DFT results

Crystal; Space group; Case; Theory; Remark; Formation energy E_f [eV]
Cd4FeOSe4; I-4; neutral H interstitial, 30-atom cell, from the pure elements; r2SCAN+rVV10; doubtful: it includes the strain energy of another functional's geometry; 0.56
TaMoSe₃Te; Pmm2; neutral Mo monovacancy (next to 4 Se and 2 Te), 24-atom cell, from the pure elements; DFT-r2SCAN; doubtful: it includes the strain energy of another functional's geometry; 2.66
Ru₄IrNiAl₄; P4mm; neutral Ru monovacancy (site 1 of 4), 40-atom cell, from the pure elements; MACE-MPA-0 (machine-learned potential); -; 1.10
Y₈PtSe₃S₄; R3̄m; neutral antisite S on the Se sublattice, 32-atom cell, from the pure elements; DFT-PBEsol; -; -0.51
MgLa2CBi; P4/mmm; neutral Mg vacancy, 40-atom cell, from the pure elements; AM05; doubtful: it includes the strain energy of another functional's geometry; 0.95
YPdSn; P31m; neutral antisite Sn on the Pd sublattice (next to 3 Sn and 6 Y), 27-atom cell, from the pure elements; GAM; doubtful: it relaxed to a cell whose proportions differ from the given one's by over 8%; 1.55
C14 Nb₂Ni₃Si; -; neutral antisite Nb on the Ni sublattice, 36-atom cell, from the pure elements; DFT-r2SCAN; -; 0.75
Mg₂Ir₅AlB₂; P4/mbm; neutral Ir monovacancy (14-fold site), 40-atom cell, from the pure elements; DFT-r2SCAN; -; 2.05